Calculated properties

At the r2SCAN meta-GGA level, NiCo2Se4 (#227) shows a reflectance (450 nm) of 47 %, a reflectance (550 nm) of 52 %, a reflectance (633 nm) of 54 % and a reflectance (650 nm) of 54 %. At the r2SCAN meta-GGA level, Y3As2S (#71) shows a reflectance (450 nm) of 30 %, a reflectance (550 nm) of 26 %, a reflectance (633 nm) of 23 % and a reflectance (650 nm) of 22 %. According to r2SCAN meta-GGA, Sc3Cu2Al7 (R-3m) has a reflectance (450 nm) of 59 %, a reflectance (550 nm) of 58 %, a reflectance (633 nm) of 59 % and a reflectance (650 nm) of 59 %. At the r²SCAN+rVV10 level, LiSc2Te3 (#71) shows a reflectance (450 nm) of 36 %, a reflectance (550 nm) of 30 %, a reflectance (633 nm) of 27 % and a reflectance (650 nm) of 26 %. According to r²SCAN+rVV10, LiTi3S6 (#164) has a reflectance (450 nm) of 28 %, a reflectance (550 nm) of 38 %, a reflectance (633 nm) of 42 % and a reflectance (650 nm) of 40 %. At the r2SCAN meta-GGA level, YSc2AgO (P4/mmm) shows a reflectance (450 nm) of 50 %, a reflectance (550 nm) of 51 %, a reflectance (633 nm) of 47 % and a reflectance (650 nm) of 48 %. According to r²SCAN+rVV10, Ba3Ge2Bi3 (C2/m) has a reflectance (450 nm) of 45 %, a reflectance (550 nm) of 41 %, a reflectance (633 nm) of 43 % and a reflectance (650 nm) of 44 %. According to r2SCAN meta-GGA, ScZr4N5 (#87) has a reflectance (450 nm) of 65 %, a reflectance (550 nm) of 90 %, a reflectance (633 nm) of 93 % and a reflectance (650 nm) of 93 %. At the r2SCAN meta-GGA level, Ca2Pt4Al3Sn (#115) shows a reflectance (450 nm) of 60 %, a reflectance (550 nm) of 58 %, a reflectance (633 nm) of 65 % and a reflectance (650 nm) of 65 %. According to r2SCAN meta-GGA, BaMg4Ga (#51) has a reflectance (450 nm) of 70 %, a reflectance (550 nm) of 67 %, a reflectance (633 nm) of 64 % and a reflectance (650 nm) of 65 %. At the r2SCAN meta-GGA level, Hf3Rh4Ag (#166) shows a reflectance (450 nm) of 43 %, a reflectance (550 nm) of 40 %, a reflectance (633 nm) of 44 % and a reflectance (650 nm) of 46 %. According to r2SCAN meta-GGA, Pd8In2Te (#123) has a reflectance (450 nm) of 60 %, a reflectance (550 nm) of 66 %, a reflectance (633 nm) of 70 % and a reflectance (650 nm) of 70 %. According to r2SCAN meta-GGA, CaLaPt2Zn2 (#164) has a reflectance (450 nm) of 45 %, a reflectance (550 nm) of 54 %, a reflectance (633 nm) of 61 % and a reflectance (650 nm) of 62 %. According to r2SCAN meta-GGA, Y3Ni2PdAl3 (P-62m) has a reflectance (450 nm) of 53 %, a reflectance (550 nm) of 50 %, a reflectance (633 nm) of 51 % and a reflectance (650 nm) of 50 %. At the r²SCAN+rVV10 level, PdRhTe6 (R-3) shows a reflectance (450 nm) of 66 %, a reflectance (550 nm) of 65 %, a reflectance (633 nm) of 68 % and a reflectance (650 nm) of 68 %. At the r2SCAN meta-GGA level, LaInGe (#63) shows a reflectance (450 nm) of 53 %, a reflectance (550 nm) of 51 %, a reflectance (633 nm) of 50 % and a reflectance (650 nm) of 50 %. At the r2SCAN meta-GGA level, ordered Ag2Te0.5Se0.5 (#38) shows a reflectance (450 nm) of 34 %, a reflectance (550 nm) of 31 %, a reflectance (633 nm) of 32 % and a reflectance (650 nm) of 33 %. At the r2SCAN meta-GGA level, YPd4Au8 (#139) shows a reflectance (450 nm) of 52 %, a reflectance (550 nm) of 54 %, a reflectance (633 nm) of 58 % and a reflectance (650 nm) of 59 %. At the r2SCAN meta-GGA level, V4GeC2P (#187) shows a reflectance (450 nm) of 44 %, a reflectance (550 nm) of 50 %, a reflectance (633 nm) of 53 % and a reflectance (650 nm) of 54 %. According to r2SCAN meta-GGA, ScAuIn2 (#123) has a reflectance (450 nm) of 56 %, a reflectance (550 nm) of 63 %, a reflectance (633 nm) of 62 % and a reflectance (650 nm) of 62 %. At the r2SCAN meta-GGA level, SrIrAl4 (#63) shows a reflectance (450 nm) of 55 %, a reflectance (550 nm) of 57 %, a reflectance (633 nm) of 64 % and a reflectance (650 nm) of 65 %. At the r2SCAN meta-GGA level, V4CN (#14) shows a reflectance (450 nm) of 56 %, a reflectance (550 nm) of 54 %, a reflectance (633 nm) of 55 % and a reflectance (650 nm) of 55 %. According to r²SCAN+rVV10, inverse perovskite La3InN has a reflectance (450 nm) of 52 %, a reflectance (550 nm) of 51 %, a reflectance (633 nm) of 57 % and a reflectance (650 nm) of 58 %. At the r2SCAN meta-GGA level, Y2Pt4Ga3Si (#115) shows a reflectance (450 nm) of 46 %, a reflectance (550 nm) of 49 %, a reflectance (633 nm) of 61 % and a reflectance (650 nm) of 61 %. According to r2SCAN meta-GGA, Rh2NiSn (#139) has a reflectance (450 nm) of 56 %, a reflectance (550 nm) of 61 %, a reflectance (633 nm) of 60 % and a reflectance (650 nm) of 60 %. At the r2SCAN meta-GGA level, Ac2Au3Al4Sn (#115) shows a reflectance (450 nm) of 52 %, a reflectance (550 nm) of 52 %, a reflectance (633 nm) of 52 % and a reflectance (650 nm) of 53 %. According to r2SCAN meta-GGA, NbFe5 (#216) has a reflectance (450 nm) of 51 %, a reflectance (550 nm) of 62 %, a reflectance (633 nm) of 62 % and a reflectance (650 nm) of 62 %. At the r2SCAN meta-GGA level, Ca2IrGa2 (C2/c) shows a reflectance (450 nm) of 43 %, a reflectance (550 nm) of 47 %, a reflectance (633 nm) of 53 % and a reflectance (650 nm) of 54 %. According to r2SCAN meta-GGA, SrIr2 (#194) has a reflectance (450 nm) of 59 %, a reflectance (550 nm) of 62 %, a reflectance (633 nm) of 62 % and a reflectance (650 nm) of 62 %. At the r2SCAN meta-GGA level, YPdSn2 (#129) shows a reflectance (450 nm) of 54 %, a reflectance (550 nm) of 55 %, a reflectance (633 nm) of 53 % and a reflectance (650 nm) of 53 %. At the r2SCAN meta-GGA level, Mg2CrH6 (#225) shows a reflectance (450 nm) of 15 %, a reflectance (550 nm) of 8 %, a reflectance (633 nm) of 3 % and a reflectance (650 nm) of 2 %. According to r2SCAN meta-GGA, La2CoInSn (#123) has a reflectance (450 nm) of 52 %, a reflectance (550 nm) of 52 %, a reflectance (633 nm) of 49 % and a reflectance (650 nm) of 49 %.